Calculated properties

| Formula | Case | Method | Remark | Result |
|---|---|---|---|---|
| monoclinic P21/c phase of ZrO2 with 12.5% substitutional V on the cation sublattice, compensated by vacancies on 3.12% of the same sublattice | zero stress, one Zr27V4O64 special quasirandom structure (SQS) | HSE06 on r2SCAN+rVV10 geometries | not checked against measurements | energy above the polar orthorhombic phase (Pca2_1) -65.7 meV per formula unit |
| W on Si sites of the (011) twin boundary in the C54 polymorph of TiSi2 | 0.88 solutes/nm², a < b < c setting | r2SCAN | not checked against measurements | ΔE_seg, most stable site, referenced to the like site in bulk TiSi2 (negative for binding) -0.32 eV |
| (110) face of bare molybdenum | ordered monolayer of the thiol C8H18S (R-SH → RS* + ½ H2, R = octyl), 4.09 molecules/nm², 2 per cell | optB88-vdW on rev-vdW-DF2 geometries | not checked against measurements; noisy by about 0.05 eV | φ (uncoated substrate) 4.85 eV |
| isolated slab with 8 metal-atom layers built from bulk P42/nmc ZrO2 in the (100) orientation | orientation referred to a 3.6 Å × 3.6 Å × 5.2 Å cell, in-plane strain ε_xx = ε_yy = -3%, uncovered faces | r2SCAN+rVV10 | not checked against measurements | energy of the bulk counterpart under the same strain above the strain-free bulk P21/c phase 123.8 meV per cation |